{"compound": "SrCaTi2O6", "space_group": "Pmc21", "method": "DFT-r2SCAN", "formation enthalpy [eV atom⁻¹]": -3.44}
{"compound": "Li2HfZrSb2", "space_group": "P-4m2", "method": "r2SCAN+rVV10", "formation enthalpy [eV atom⁻¹]": -0.51}
{"compound": "CsDy(SO4)2", "space_group": "P-3m1", "method": "DFT-r2SCAN", "formation enthalpy [eV atom⁻¹]": -2.27}
{"compound": "CeThAsTe2", "space_group": "Cmcm", "method": "DFT-r2SCAN", "formation enthalpy [eV atom⁻¹]": -1.54}
{"compound": "K4Na5Lu9O18", "space_group": "C2/m", "method": "DFT-r2SCAN", "formation enthalpy [eV atom⁻¹]": -3.02}
{"compound": "TeOBr2", "space_group": "P21/m", "method": "r2SCAN+D4", "formation enthalpy [eV atom⁻¹]": -0.64}
{"compound": "NaVN2", "space_group": "I-42d", "method": "DFT-PBEsol", "formation enthalpy [eV atom⁻¹]": -0.78}
{"compound": "Hf4CP", "space_group": "R3m", "method": "DFT-r2SCAN", "formation enthalpy [eV atom⁻¹]": -0.79}
{"compound": "K4SnSe4", "space_group": "Pnma", "method": "r2SCAN+rVV10", "formation enthalpy [eV atom⁻¹]": -1.21}
{"compound": "Pt2O3Cl2", "space_group": "I41", "method": "DFT-r2SCAN", "formation enthalpy [eV atom⁻¹]": -0.54}
{"compound": "Mg3Hf3Pd2", "space_group": "P4/mmm", "method": "DFT-PBEsol", "formation enthalpy [eV atom⁻¹]": -0.39}
{"compound": "K2CuNbSe4", "space_group": "Fddd", "method": "r2SCAN+rVV10", "formation enthalpy [eV atom⁻¹]": -1.09}